Crystal  Symmetry  Case  Method  Remark  Result
MgFeRh4Al2  P4/mmm  -  HSE06  -  DOS near E_F (about ±0.2 eV) 0.137 states/eV per atom; spin polarisation near the Fermi level -23.78 %; G_H 113.6 GPa; E_VRH 284.9 GPa; elastic stiffness constant C11 346.7 GPa; elastic stiffness constant C12 120.2 GPa
alpha-tungsten monoboride  -  -  optB88-vdW  -  DOS near E_F (about ±0.2 eV) 0.295 states/eV per atom
Mn2B  I4/mcm  at 8 GPa  LDA  -  DOS near E_F (about ±0.2 eV) 0.788 states/eV per atom
MnFe4Pt3  Pmm2  -  TASK  not the ground state  DOS near E_F (about ±0.2 eV) 0.631 states/eV per atom; spin polarisation near the Fermi level -62.44 %; maximum local spin moment 3.807 Bohr magnetons
Zr5Al2C3  R-3m  on the lattice of Ti5Al2C3  r2SCAN  -  DOS near E_F (about ±0.2 eV) 0.432 states/eV per atom
MoPd4  I4/m  +1% biaxial strain in the (001) plane  vdW-DF3-opt2  -  DOS near E_F (about ±0.2 eV) 0.826 states/eV per atom
YPt2Sn  P6_3/mmc  +1.5% uniaxial strain along [1-100]  r2SCAN  -  DOS near E_F (about ±0.2 eV) 0.420 states/eV per atom; ΔE vs. the undeformed cell 2.091 meV per atom; σ (uniaxial, tension positive) 2.209 GPa
Ru2RhAl4  R-3m  -  LAK  -  DOS near E_F (about ±0.2 eV) 0.388 states/eV per atom
Mg5Zr4  I4/mmm  +2% biaxial strain in the (110) plane  HSE06  -  DOS near E_F (about ±0.2 eV) 0.474 states/eV per atom; ΔE vs. the undeformed cell 4.966 meV per atom; mean in-plane stress σ_∥ (positive = tensile) 1.676 GPa
PbHgSe2  C2/m  -  HSE06  -  DOS near E_F (about ±0.2 eV) 0.061 states/eV per atom
Nb3Ru  Pm-3n  -  r2SCAN+rVV10  -  DOS near E_F (about ±0.2 eV) 0.663 states/eV per atom
CaCoNiGe2  I-4m2  -  HSEsol  -  DOS near E_F (about ±0.2 eV) 0.361 states/eV per atom; spin polarisation near the Fermi level 9.23 %; maximum local spin moment 1.560 Bohr magnetons
Ba2IrRhNb2F2  P-4m2  on the lattice of Ba2IrRhSb2F2  vdW-DF-cx  -  DOS near E_F (about ±0.2 eV) 1.059 states/eV per atom
Nb6Mo  R-3  -  TM  -  DOS near E_F (about ±0.2 eV) 1.230 states/eV per atom
VRuCoAg  Pmmm  -  LDA  -  DOS near E_F (about ±0.2 eV) 0.941 states/eV per atom; average Fermi velocity 2.245 10⁵ m/s; spin polarisation near the Fermi level -57.25 %; maximum local spin moment 1.052 Bohr magnetons
Cu6NAsBi2  Fm-3m  -  PBEsol  -  DOS near E_F (about ±0.2 eV) 0.786 states/eV per atom
D1a WNi4  -  +3% biaxial strain in the (110) plane  OFR2  -  DOS near E_F (about ±0.2 eV) 0.972 states/eV per atom
Pd5AuIn4  Immm  -  r2SCAN  -  DOS near E_F (about ±0.2 eV) 0.334 states/eV per atom
Hf3Zr3PtPd  R3  -  r2SCAN  -  DOS near E_F (about ±0.2 eV) 1.076 states/eV per atom; G_H 30.00 GPa; E_VRH 83.81 GPa; elastic stiffness constant C11 173.4 GPa; elastic stiffness constant C12 109.6 GPa; elastic stiffness constant C13 123.5 GPa
Sc2IrCoGa4  Amm2  +1% biaxial strain in the (001) plane  SCAN+rVV10  -  DOS near E_F (about ±0.2 eV) 0.611 states/eV per atom
Ba2PtCu  R3m  -2.25% biaxial strain in the (0001) plane  r2SCAN  -  DOS near E_F (about ±0.2 eV) 0.909 states/eV per atom; average Fermi velocity 3.133 10⁵ m/s; ΔE vs. the undeformed cell 9.631 meV per atom; mean in-plane stress σ_∥ (positive = tensile) -1.835 GPa
HfFeAl5  P4/mmm  at 10 GPa  PBEsol  -  DOS near E_F (about ±0.2 eV) 0.367 states/eV per atom
Pt8Al  I4/mmm  -3% uniaxial strain along [001], other dimensions held  r2SCAN  -  DOS near E_F (about ±0.2 eV) 0.830 states/eV per atom; ΔE vs. the undeformed cell 14.48 meV per atom; σ (uniaxial, tension positive) -10.77 GPa
CrPd3Au  C2/c  spins ferromagnetic  PBEsol  -  DOS near E_F (about ±0.2 eV) 1.196 states/eV per atom; spin polarisation near the Fermi level 57.64 %; maximum local spin moment 3.054 Bohr magnetons